Pt6AsS11 (space group P2/m) / HSE06 / calculated minimum direct band gap 1.53 eV